DFT results

| formula | symmetry | theory | result |
|---|---|---|---|
| B4 P3 Si1 | P-43m, no. 215 | linear response in PBEsol | electron-phonon coupling constant 0.51 |
| intermetallic SrPd2Zn3 | P6/mmm, no. 191 | PBEsol | electrical resistivity due to phonon scattering at 300 K along the least resistive direction 6.71 μΩ cm; resistivity anisotropy ρ_max/ρ_min 2.26; ρ(300 K) for 8 nm × 8 nm wire 13.2 μΩ cm |